Calculated properties

Task: estimate the HSE06 result for a normal C-C bond near the interface between SiO₂ and the polar faces of 4H-SiC (model 4) (1.1 Å into the 4H-SiC from interface 1, the Si face, (0001), of 4H-SiC against SiO2, at a site bonded to 1 C + 3 Si) (remark: one site in one model; one charge is only metastable; this method missed its lab check; includes rebonding).
Answer: ΔQ (0/-2) 4.7 amu^½ Å